Computed values

KNaSn2O3 [P213] was studied in r2SCAN+rVV10, where its elastic shear modulus equals 24 GPa and its Young's modulus (Y) equals 57 GPa.